Calculated properties

| compound | symmetry | system | functional | remark | result | experiment |
|---|---|---|---|---|---|---|
| LiHg₅O₃F₅ | R3m | - | SevenNet-0 (machine-learned potential) | without LO-TO splitting | highest zone-center phonon frequency 458 cm⁻¹ | - |
| 2H-GaAs | - | - | HSE06 | - | calculated band gap 1.28 eV | GaAs (F-43m): band gap 1.43 eV (bulk) |
| nickel tin antimonide (NiSn₈Sb) | C222 | - | LDA | doubtful | density of states within about 0.2 eV of the Fermi level 0.514 states/eV per atom | - |
| CdZn₅S₅Te | P3m1 | - | MACE-MPA-0 (machine-learned potential) | - | lowest optical phonon at the zone centre (negative if imaginary) 22.25 cm⁻¹ | - |
| cubic CsCdCl₃ | Pm3̄m | -3% (001) biaxial strain | PBEsol | - | energy relative to the unstrained cell 13.16 meV/atom; mean in-plane stress, positive in tension -2.608 GPa | - |
| zirconium tin selenide (ZrSn₃Se₈) | R3̄m | - | PET-OMAD-S (machine-learned potential) | - | bulk modulus 34 GPa | - |
| titanium tantalum nitride (TiTaN₂) | R3̄m | - | PBE | - | lowest optical phonon at the zone centre (negative if imaginary) 121.7 cm⁻¹ | - |
| α-AlF₃ | - | - | PBE | - | mean electronic relative permittivity 1.939 | - |